- TiNiSi<sub>2</sub> (Pmn2<sub>1</sub>), (100) face, 5.7 Å film: PBE mean distance to the nearest neighbour 2.416 Å, distance between the film's outermost nuclei 4.096 Å, shortest distance between two atoms 2.312 Å
- MnCoF<sub>4</sub> (Cmmm), (100) face, 10.1 Å film: PBEsol (remark: not the ground state) mean distance to the nearest neighbour 2.013 Å, distance between the film's outermost nuclei 9.127 Å, shortest distance between two atoms 1.978 Å
- CuAu-type NaBi, (110) face, 14.4 Å film: r2SCAN mean distance to the nearest neighbour 3.271 Å, distance between the film's outermost nuclei 12.48 Å, shortest distance between two atoms 3.173 Å
- TiW<sub>4</sub> (C2/m), (100) face, 19.2 Å film: PBEsol mean distance to the nearest neighbour 2.647 Å, distance between the film's outermost nuclei 17.57 Å, shortest distance between two atoms 2.515 Å
- Ba<sub>2</sub>InBi (Amm2), (010) face, 10.6 Å film: PBE mean distance to the nearest neighbour 3.360 Å, distance between the film's outermost nuclei 8.040 Å, shortest distance between two atoms 3.074 Å
- antifluorite Li<sub>2</sub>S (Fm-3m), (110) face, 4.0 Å film: PBE mean distance to the nearest neighbour 2.370 Å, distance between the film's outermost nuclei 1.774 Å, shortest distance between two atoms 2.370 Å
- VMn<sub>2</sub>Si (Fm-3m), (110) face, 4.0 Å film: PBEsol (remark: doubtful) mean distance to the nearest neighbour 2.359 Å, distance between the film's outermost nuclei 2.245 Å, shortest distance between two atoms 2.347 Å
- FeSi-type CrSi, (001) face, 9.1 Å film: PBEsol (remark: doubtful) mean distance to the nearest neighbour 2.307 Å, distance between the film's outermost nuclei 7.697 Å, shortest distance between two atoms 2.220 Å
- W<sub>3</sub>S<sub>5</sub>Te (Cm), two-dimensional (2D) nanosheet, 2 layers: PBE+D3(BJ) mean distance to the nearest neighbour 2.443 Å, height between the outermost atoms 9.872 Å, mean spacing of the layers 6.330 Å
- ordered MgSe<sub>0.25</sub>Te<sub>0.75</sub> (Cm), (010) face, 6.8 Å film: PBE mean distance to the nearest neighbour 2.664 Å, distance between the film's outermost nuclei 4.965 Å, shortest distance between two atoms 2.515 Å
- Zr<sub>2</sub>Ti<sub>2</sub>Te<sub>7</sub>Se, two-dimensional (2D) nanosheet: PBE mean distance to the nearest neighbour 2.742 Å, height between the outermost atoms 3.623 Å, lattice constant a 7.713 Å, lattice constant b 13.32 Å, mean distance from Se to its 3 nearest neighbours 2.600 Å, mean distance from Te to its 3 nearest neighbours 2.859 Å
- HfTiO4 (Pmc21), (110) surface, 3.6 Å film: PBEsol mean distance to the nearest neighbour 1.868 Å, distance between the film's outermost nuclei 2.509 Å, shortest distance between two atoms 1.831 Å
- Ir2Al9 (P21/c), (001) surface, 8.7 Å film: PBE mean distance to the nearest neighbour 2.499 Å, distance between the film's outermost nuclei 8.201 Å, shortest distance between two atoms 2.455 Å
- GeGaSbTe4 (R3m), sheet, 2 layers: rev-vdW-DF2 mean distance to the nearest neighbour 2.890 Å, height between the outermost atoms 24.26 Å, mean spacing of the layers 13.54 Å
- BiSbSeTe<sub>2</sub> (C2/m), two-dimensional (2D) nanosheet, 1 layer: PBE+D3(BJ) mean distance to the nearest neighbour 2.983 Å, height between the outermost atoms 7.189 Å, lattice constant a 4.218 Å, lattice constant b 7.312 Å
- TaN, (10-10) film, about 7 Å thick, with Nb for the outermost Ta: LDA mean distance to the nearest neighbour 2.062 Å, height between the outermost atoms 5.579 Å, distance from a replaced site to the nearest atom of the rest of the film 2.048 Å
- InGa4As3Sb2 (Cm), (010) surface, 8.4 Å film: PBEsol mean distance to the nearest neighbour 2.509 Å, distance between the film's outermost nuclei 7.079 Å, shortest distance between two atoms 2.444 Å
- marcasite FeTe2 (Pnnm), (001) surface, 3.8 Å film: PBEsol (remark: doubtful) mean distance to the nearest neighbour 2.379 Å, distance between the film's outermost nuclei 2.545 Å, shortest distance between two atoms 2.379 Å
- chalcopyrite CuInSe2 (I-42d), (110) surface, 4.2 Å film: PBE mean distance to the nearest neighbour 2.463 Å, distance between the film's outermost nuclei 2.724 Å, shortest distance between two atoms 2.355 Å
- wurtzite CdSe (P6<sub>3</sub>mc), (10-10) face, 11.4 Å film: PBE mean distance to the nearest neighbour 2.632 Å, distance between the film's outermost nuclei 9.371 Å, shortest distance between two atoms 2.561 Å
- ordered Cd<sub>0.5</sub>Zn<sub>0.5</sub>O (R3m), (11-20) face, 6.6 Å film: LDA mean distance to the nearest neighbour 1.932 Å, distance between the film's outermost nuclei 5.401 Å, shortest distance between two atoms 1.833 Å
- beta-MoSi2 (P6222), (0001) surface, 6.6 Å film: PBEsol mean distance to the nearest neighbour 2.511 Å, distance between the film's outermost nuclei 4.441 Å, shortest distance between two atoms 2.450 Å
- ZnHfSb2 (R3m), (11-20) surface, 6.8 Å film: PBE mean distance to the nearest neighbour 2.720 Å, distance between the film's outermost nuclei 5.118 Å, shortest distance between two atoms 2.618 Å
- MgScAlO<sub>4</sub> (R3m), (11-20) face, 4.9 Å film: PBE mean distance to the nearest neighbour 1.908 Å, distance between the film's outermost nuclei 3.514 Å, shortest distance between two atoms 1.802 Å